Computed values

| Crystal | Space group | System | Method | Remark | Result |
|---|---|---|---|---|---|
| Zr2TaNbO8F2 | P2 | - | PBEsol | doubtful | m_h* (harmonic average over directions) 2.092 m_e |
| SnAlMg4 | P4/mmm, No. 123 | - | PBEsol | - | B_0 42 GPa |
| B2PAs | P-4m2, No. 115 | -0.75% equibiaxial strain in (100) | GFN1-xTB (tight binding) | - | atomic volume 12.4 Å^3/atom |
| MnLiCsTe2 | I-4m2, No. 119 | +0.8% equibiaxial strain in (001) | HSEsol | not the ground state | lowest zone-centre optic mode frequency (negative when imaginary) 49.34 cm-1 |
| VS2 | R3m | -3.6% uniaxial strain along [1-100] | HISS | - | largest single-site spin moment (m_max) 1.107 Bohr magnetons |
| Mg3Y6Al2In | Immm | +3% shear strain between [010] and [001] | r2SCAN | - | DOS within ~0.4 eV of E_F 0.577 states/eV per atom; energy relative to the unstrained structure 4.437 meV/atom; shear stress τ 1.854 GPa |
| ilmenite-type TiZnO3 | R-3, No. 148 | +1.5% uniaxial deformation along [0001] | PBEsol | - | energy relative to the unstrained structure 1.479 meV/atom; axial stress under uniaxial loading (tensile positive) 3.096 GPa |
| TiSi3O8 | C2/m, No. 12 | - | r2SCAN | - | mass density 4.269 g/cc; mean nearest-neighbor separation 1.786 Å; length of lattice vector a 8.535 Å; lattice constant b 5.524 Å; c-axis length 4.293 Å; conventional-cell β 90.89 deg |